crystal & symmetry & case & method & remark & result \\
\hline
TaNb$_{2}$VO$_{10}$ & Amm2 & ε$_{biax}$ = +2% in the (100) plane & PET-OMat-S (machine-learned potential) & - & volume 18 Å³/atom \\
Cr3Se4 & - & sheet, +2% uniaxial strain along a shortest lattice vector, other dimensions held & DFT (LDA) & - & calculated band gap 0.0 eV \\
B4AsPN2 & P-42m & - & PET-OMAD-S (machine-learned potential) & - & volume 9 Å³/atom \\
RuRhAl$_{2}$ & P4/mmm & - & MACE-MPA-0 (machine-learned potential) & - & lowest optical phonon at the zone centre (negative if imaginary) 137.2 cm⁻¹ \\
SrRuN$_{2}$ & P4/nmm & - & PET-MAD-S 1.6 (machine-learned potential) & - & elastic constant C11 114.7 GPa; elastic constant C12 226.0 GPa; elastic constant C13 84.40 GPa; elastic constant C33 203.8 GPa; elastic constant C44 46.79 GPa \\
CoCuGeSi & Pmc2$_{1}$ & +2.4% uniaxial deformation along [010], cell otherwise fixed & optB88-vdW & - & calculated band gap 0.0 eV \\
CsKSnF$_{6}$ & P3m1 & - & SevenNet-l3i5 (machine-learned potential) & without LO-TO splitting & highest zone-center phonon 520 cm-1 \\
CrNbS$_{4}$ & P$\bar{6}$m2 & ε$_{biax}$ = -1% in the (0001) plane & rev-vdW-DF2 & doubtful & density of states within about 0.2 eV of the Fermi level 0.443 states/eV per atom; energy relative to the unstrained cell 2.724 meV/atom; mean in-plane stress, positive in tension -2.488 GPa \\